According to r²SCAN, cubic CsK4Ag3F12 in Im-3, cubic has a site-projected magnetic moment of Ag of 0.36 Bohr magnetons and a site-projected magnetic moment of F of 0.07 Bohr magnetons. At the r2SCAN+U level, KLi2CeI6 in R3 shows a site-projected magnetic moment of Ce of 1.03 Bohr magnetons.